Calculated properties

At the DFT-r2SCAN level, Mn in place of Al at the Al3Sc(111) / TaN(0001) (WC-type, N-terminated) coincidence interface (one solute atom per 0.87 nm², matched at 1:4 surface cells, rotated by 0°, TaN strained by -1.6% and -1.6%) (remark: not checked against measurements; an idealized interface, with no sites tried inside the TaN; the conductor would break within itself first; the fracture surfaces are metastable) shows a free-surface segregation energy (substitutional, bulk Al3Sc reference, solute on the Al3Sc fracture face, negative = binding) of 0.24 eV.

At the DFT-r2SCAN level, Ti substituted at Sc sites of the Al3Sc(111)/3C-SiC(111) coincidence interface, Si-terminated on the 3C-SiC side (one solute atom per 1.16 nm², matched at 4:13 surface cells, rotated by 13.9°, SiC strained by 4.1% and 4.1%) (remark: not checked against measurements; an idealized interface, with no sites tried inside the SiC; the conductor would break within itself first) shows a free-surface segregation energy (substitutional, bulk Al3Sc reference, solute on the Al3Sc fracture face, negative = binding) of -0.23 eV.